First-principles data

compound & case & functional & remark & integrated IR absorption intensity per cell, polarised along the surface normal [km/mol] \\
\hline
amorphous SiO2 with 4.1 OH per nm² & band of the C-C stretch of CH3 bonded to C (mixed with the N-C stretch of CH3 bonded to N; the higher in wavenumber of 2 such; one mode per cell) at the reacting site before the step O-H* + O-Hf(NEtMe)3* → (O)2Hf(NEtMe)2* + HNEtMe (earlier: Hf(NEtMe)4 binds at O-H and loses NEtMe as HNEtMe), 1.5 nm² cell & DFT-PBEsol & not checked against measurements; one small patch, and a learned potential made the glass & 5.5 \\